DFT results

crystal, symmetry, functional, enthalpy of formation [eV atom⁻¹]
Y4SbP2Bi, "P4/mmm, tetragonal", DFT (r2SCAN), -1.4